According to HSE06, sulfur substituting for fluorine (S_F) in rhombohedral AlF₃ has a shortest S–F separation, defect charge +3 of 1.62 Å and a S dopant offset from the lattice site at q = +3 of 1.49 Å.